compound; space group; system; method; remark; result
Hg1 V1; #11; lattice parameters set to VAu values; mBEEF; doubtful; "density of states N(E) averaged over approximately EF ± 0.2 eV 0.665 states/eV per atom; average band velocity magnitude at EF 3.838 10⁵ m/s"
IrTi7; Fm-3m; -; LAK; doubtful: the average over energy may be far from the value at the Fermi level itself, and can even change the other way; density of states N(E) averaged over approximately EF ± 0.2 eV 1.743 states/eV per atom
ordered YSi0.5Ge0.5; #38; -; WC; -; "density of states N(E) averaged over approximately EF ± 0.2 eV 0.496 states/eV per atom; average band velocity magnitude at EF 4.498 10⁵ m/s"
Cd3 Fe1 Ni4; #123; -; r²SCAN; -; "density of states N(E) averaged over approximately EF ± 0.2 eV 0.517 states/eV per atom; degree of spin polarisation around EF -28.46 %; maximum atom-resolved spin moment 3.179 Bohr magnetons"